DFT results

Ta2Co in I4/mcm, -1.5% uniaxial strain along [110] by PET-OMAD-S (machine-learned potential) → energy relative to the unstrained cell 1.517 meV/atom, uniaxial stress, positive in tension -2.158 GPa
Mn2OsSi in F-43m by GGA-PBEsol → volume 11.9 Å³/atom
NiZrO3 in R-3 by GAM (remark: doubtful: it includes the strain energy of another functional's geometry) → energy of formation -1.82 eV/atom
BaPbTaNbO6 in F-43m by GGA-PBEsol → lowest optical phonon at the zone centre (negative if imaginary) 42.10 cm⁻¹
Ni3Pd2CuSn2 in Pm by WC → density of states within about 0.2 eV of the Fermi level 0.538 states/eV per atom
Ag2CdPbO4 in P2/m by MACE-MPA-0 (machine-learned potential) → volume 14.7 Å³/atom
MnRuSi4 in P4/mmm, on the lattice of MnFeSi4 by GGA-PBEsol → calculated band gap 0.00 eV
Ta7Ru in I4/mmm by GGA-PBEsol → density of states within about 0.2 eV of the Fermi level 0.839 states/eV per atom
Zn2Si2As3Sb in C2 by r²SCAN → lowest optical phonon at the zone centre (negative if imaginary) 75.19 cm⁻¹
rocksalt YN in Fm-3m, +2.25% shear strain between [001] and [110] by GGA-PBEsol → energy relative to the unstrained cell 2.864 meV/atom, shear stress 2.839 GPa
Ti3VCr2N2 in P-3m1 by GGA-PBEsol → energy of formation -0.76 eV/atom
wurtzite InN in P63mc, +2.25% biaxial strain in the (0001) plane, other dimensions held by GGA-PBEsol → lowest optical phonon at the zone centre (negative if imaginary) 87.40 cm⁻¹
Na2CuPS4 in I-42m by MACE-MPA-0 (machine-learned potential) → energy of formation -0.60 eV/atom
ordered MnCo2Ge0.75Si0.25 in R-3m by r²SCAN → lattice constant a 4.001 Å, lattice constant c 39.23 Å, density 8.583 g/cm³, mean distance to the nearest neighbour 2.427 Å
AgCu2TiSe4 in I-42m by PBEsol+DMFT → largest lasting moment of a d shell in the paramagnet 0.069 μB, largest instantaneous moment of a d shell 1.512 μB, mass enhancement of the quasiparticles 1.012
ordered Mg0.8Zn0.2Se in R3m by GGA-PBEsol → elastic constant C13 34.29 GPa, elastic constant C33 85.16 GPa, elastic constant C44 13.68 GPa, Poisson's ratio (Hill average) 0.352, longitudinal speed of sound in a polycrystal 4.468 km/s, transverse speed of sound in a polycrystal 2.136 km/s
FePdS2 in P-6m2 by DFT-LDA → density of states within about 0.2 eV of the Fermi level 0.819 states/eV per atom, mean Fermi velocity 2.906 10⁵ m/s, largest spin moment on one atom 0.000 μB
Cs2SnCl5Br in I4mm by r²SCAN+D3(BJ) → mean electron mass 0.57 m_e
ordered Fe2CoSi0.25Ge0.75 in P-43m by SevenNet-l3i5 (machine-learned potential) → bulk modulus 172 GPa
Nb4TiC4 in I4/m by GGA-PBEsol → volume 12.0 Å³/atom
In2Al5N6As in R3m by TASK → reflectance at 589 nm 12.22 %, refractive index at 589 nm 2.025, extinction coefficient at 589 nm 0.277, refractive index at 193 nm 2.503, extinction coefficient at 193 nm 1.312
C10H12As2O4 in P-1 by HISS+SOC → calculated band gap 5.32 eV
Cr2Pd2AgAu3 in Fmmm by BEEF-vdW → volume 17.1 Å³/atom
Ta3WC4 in Pm-3m by HSE → volume 10.8 Å³/atom
Ru6Cu2IrCo6 in Cm, +0.8% uniaxial strain along [001] by HSE (remark: not the ground state) → calculated band gap 0.00 eV
CaAu2 in P6/mmm by PET-OMat-S (machine-learned potential) → lowest optical phonon at the zone centre (negative if imaginary) 50.55 cm⁻¹
La2BiTe in Fddd by r²SCAN → lattice constant a 9.296 Å, lattice constant b 9.305 Å, lattice constant c 13.17 Å, density 7.163 g/cm³, mean distance to the nearest neighbour 3.281 Å
Na2ScCrSe4 in P2/m, spins up-up-down by AM05 → net moment 0.12 μB/atom
YP5 in P21/m by r²SCAN → volume 20.4 Å³/atom
In8Ge3 in C2/m by GGA-PBEsol → volume 23.3 Å³/atom
TaRuCoGa in F-43m, -2% biaxial strain in the (111) plane by r²SCAN → density of states within about 0.2 eV of the Fermi level 0.331 states/eV per atom, mean Fermi velocity 3.776 10⁵ m/s, spin polarisation near the Fermi level 96.79 %, largest spin moment on one atom 1.111 μB, orbital moment of the most magnetic element 0.043 μB, energy relative to the unstrained cell 15.45 meV/atom
Sr4Al2Ge2AsP in Pm by DFT-LDA (remark: doubtful: the gap is so narrow that the bands may be crossed or inverted) → calculated smallest direct gap 0.384 eV